Calculated properties

| Crystal | Case | Functional | Remark | Result |
|---|---|---|---|---|
| GaSb (F-43m) with Se on 6.25% of the Sb sites (1.1×10²¹ cm⁻³) | periodic array of neutral dopants, at the undoped r2SCAN+rVV10 lattice, no spin-orbit coupling | TASK on r²SCAN geometries | not checked against measurements | M$_{rms}$·V$_{cell}$ for dopant scattering of electrons (q = 1.03 Å⁻¹, states 0.17 eV from E$_{c}$) 94 eV Å³ |
| ZnTe (F-43m) with Al on 1.56% of the Zn sites (2.8×10²⁰ cm⁻³) | periodic array of neutral dopants, at the undoped r2SCAN+rVV10 lattice, no spin-orbit coupling | LAK on r²SCAN geometries | not checked against measurements | M$_{rms}$·V$_{cell}$ for dopant scattering of electrons (q = 0.90 Å⁻¹, states 0.42 eV from E$_{c}$) 140 eV Å³ |
| bulk GaAs (F-43m) in which P substitutes for 6.25% of the As (N_P = 1.4×10²¹ cm⁻³) | neutral dopants in a periodic supercell, undoped r2SCAN lattice parameters, without SOC | r2SCAN | not checked against measurements | M$_{rms}$·V$_{cell}$ for dopant scattering of electrons (q = 1.11 Å⁻¹, states 0.41 eV from E$_{c}$) 2 eV Å³ |
| fluorine-doped anatase TiO$_{2}$ (I41/amd), 0.781% O-site substitution, 4.6×10²⁰ cm⁻³ | neutral dopants in a periodic supercell, undoped r2SCAN lattice parameters, without SOC | r2SCAN | not checked against measurements | M$_{rms}$·V$_{cell}$ for dopant scattering of electrons (q = 0.66 Å⁻¹, states 0.12 eV from E$_{c}$) 6 eV Å³ |
| 2H-WSe2 (P63/mmc) with Te on 2.08% of the Se sites (6.7×10²⁰ cm⁻³) | bulk layered crystal, periodic array of neutral dopants, at the undoped r2SCAN+rVV10 lattice, no spin-orbit coupling | TASK on r²SCAN+rVV10 geometries | not checked against measurements | M$_{rms}$·V$_{cell}$ for dopant scattering of electrons (q = 0.64 Å⁻¹, states 0.01 eV from E$_{c}$) 14 eV Å³ |
| GaN (P63mc) with Y on 1.39% of the Ga sites (6.1×10²⁰ cm⁻³) | periodic array of neutral dopants, at the undoped r2SCAN lattice, no spin-orbit coupling | r2SCAN | not checked against measurements | M$_{rms}$·V$_{cell}$ for dopant scattering of electrons (q = 0.40 Å⁻¹, states 0.65 eV from E$_{c}$) 25 eV Å³ |
| rhombohedral InGaZnO$_{4}$ (R3m) with B substituting for 25% of the Zn (3.1×10²¹ dopants per cm³) | ordered uncharged dopants of point symmetry m, crystal with separate gallium and zinc layers, r2SCAN-optimized lattice of the undoped material, spin-orbit effects ignored | r2SCAN | not checked against measurements; the host is distorted throughout the cell; another form is close in energy, and other methods may prefer it | M$_{rms}$·V$_{cell}$ for dopant scattering of electrons (q = 1.12 Å⁻¹, states 2.69 eV from E$_{c}$) 54 eV Å³ |
| Si-doped Zn$_{2}$SnO$_{4}$ (P$_{4122}$) with 3.12% of the Zn sites substituted (7.7×10²⁰ cm⁻³) | neutral dopant in a periodic supercell, site coordinated by 4 O, undoped r2SCAN lattice parameters, site symmetry 2, without SOC | LAK on r²SCAN geometries | not checked against measurements; another form is close in energy, and other methods may prefer it | M$_{rms}$·V$_{cell}$ for dopant scattering of electrons (q = 0.63 Å⁻¹, states 1.11 eV from E$_{c}$) 93 eV Å³ |
| P42/mnm phase of SnO$_{2}$ containing 1.1×10²¹ vanadium atoms per cm³ in place of 4.17% of its tin atoms | neutral dopants in a periodic supercell, undoped r2SCAN lattice parameters, without SOC | r2SCAN | not checked against measurements | M$_{rms}$·V$_{cell}$ for dopant scattering of electrons (q = 0.65 Å⁻¹, states 1.50 eV from E$_{c}$) 49 eV Å³ |
| α-Ga$_{2}$O$_{3}$ (R-3c) doped with Nb on 6.25% of the Ga sites (2.6×10²¹ cm⁻³) | neutral dopants in a periodic supercell, undoped r2SCAN lattice parameters, without SOC | HSE06 on r²SCAN geometries | not checked against measurements | M$_{rms}$·V$_{cell}$ for dopant scattering of electrons (q = 0.86 Å⁻¹, states 1.91 eV from E$_{c}$) 17 eV Å³ |
| Te-site-doped 2H-MoTe$_{2}$ (P63/mmc) with an atomic ratio S/(Te + S) of 1% (2.6×10²⁰ cm⁻³) | layered crystal in bulk form, neutral dopant superlattice, r2SCAN+rVV10 cell parameters of the undoped host, SOC excluded | LAK on r²SCAN+rVV10 geometries | not checked against measurements | M$_{rms}$·V$_{cell}$ for dopant scattering of electrons (q = 0.71 Å⁻¹, states 0.00 eV from E$_{c}$) 18 eV Å³ |
| CdS:I (wurtzite, P63mc) with I_S on 6.25% of the S sublattice, 1.2×10²¹ cm⁻³ | non-SOC calculation, ordered array of charge-neutral dopants, undoped r2SCAN+rVV10 cell parameters | TASK on r²SCAN geometries | not checked against measurements | M$_{rms}$·V$_{cell}$ for dopant scattering of electrons (q = 0.47 Å⁻¹, states 0.85 eV from E$_{c}$) 88 eV Å³ |